Calculated properties

Formula, System, Theory, Remark, Result
the gas-phase protolysis RuOF4 + H2O2 → RuO(OOH)F3 + HF, -, r2SCAN-D4//ωB97X-D3(BJ), the same calculation in ωB97M-V missed its lab check on transition metals' reaction enthalpies, reaction enthalpy at 298 K -76.8 kJ/mol
gas-phase protolysis Rh(EtCp)(chd) + HBr → Rh(chd)Br + EtCpH, "EtCpH: 1-ethylcyclopentadiene, chd: 1,3-cyclohexadiene", ωB97M-V//ωB97X-D3(BJ), this method missed its lab check on transition metals' reaction enthalpies, reaction enthalpy at 298 K 73.4 kJ/mol; Gibbs energy of reaction at 100 °C and 1 bar 53.7 kJ/mol; Gibbs energy of reaction at 200 °C and 1 bar 48.7 kJ/mol; Gibbs energy of reaction at 300 °C and 1 bar 43.9 kJ/mol; Gibbs energy of reaction at 400 °C and 1 bar 39.3 kJ/mol